Calculated properties

| formula | space group | theory | remark | volume [Å³/atom] |
|---|---|---|---|---|
| orthorhombic NaLiH₂Se₂ | Pnn2, orthorhombic | HSE06 | - | 22.4 |
| monoclinic ordered Mg₀.₂₅Zn₀.₇₅S | Cm, monoclinic | r²SCAN | - | 20.3 |
| Hf2FeIn | P4/mmm | r²SCAN | - | 18.5 |
| Li2MgCoN2 | R3m | AM05 | not the ground state | 9.3 |